According to SCAN, BeMgGe2N4 (space group Ama2) (remark: doubtful: it includes the strain energy of another functional's geometry) has an enthalpy of formation of -0.60 eV/atom. According to HSE06, Cd5ZnS5Te (space group Cm) has an enthalpy of formation of -0.75 eV/atom.